Y2MoN3 in P21/m was studied in r2SCAN, where its volume equals 12.8 Å³/atom.

KTlBiF6 in Cmmm was studied in r2SCAN, where its density equals 6.39 g/cm³, its energy above competing phases equals 35 meV/atom and its cohesive energy equals 3.67 eV/atom.

Within r2SCAN, BaMo2O6 in C2/m is found to have a net moment of 0.00 μB/atom.

TlAgHg2Te4 in I-42m was studied in r²SCAN+rVV10, where its energy of formation equals -0.14 eV/atom.

CsZn4Fe5S12 in P1 (transition: Néel) was studied in r²SCAN linear response, Monte Carlo, where its Néel temperature by linear response equals 692 K.

Within r2SCAN, MnIr4Ge in P-3m1 is found to have a density of 17.53 g/cm³, an energy above competing phases of 184 meV/atom, a cohesive energy of 6.03 eV/atom and a states at Fermi level of 0.54 per eV per atom.

BaTcO3 in Pm-3m was studied in r2SCAN, where its largest atomic moment equals 1.50 μB, its magnetisation equals 0.00 T and its lead of parallel spins over the best other order equals -412 meV per magnetic atom.

Within r2SCAN, CoSnGe in P4/nmm is found to have a volume of 17.0 Å³/atom.

Within r²SCAN+rVV10, VPo2 in C2/m is found to have a volume of 28.4 Å³/atom.

Within r2SCAN, double perovskite LiBa2ReO6 is found to have a net moment of 0.00 μB/atom.

Within PBEsol, K2Ba2Fe3Ru5As4P4 in Cmm2 is found to have an energy of formation of -0.63 eV/atom.

Within r2SCAN, the (0001) surface plane of Ru3H in P6322 is found to have a surface energy of 1.71 J/m2.

Within r²SCAN+U, Ba3Fe4O9 in Im-3 is found to have a net moment of 0.16 μB/atom.

Mg19SbCN9S2 in P63/mmc was studied in r2SCAN, where its shear modulus equals 61 GPa and its Young's modulus equals 152 GPa.

Within r²SCAN+rVV10, TaAl in Fd-3m is found to have a net moment of 0.00 μB/atom.

Within r2SCAN, HfNbCu2 in Pccm (NSP calculation) is found to have a volume of 15.7 Å³/atom.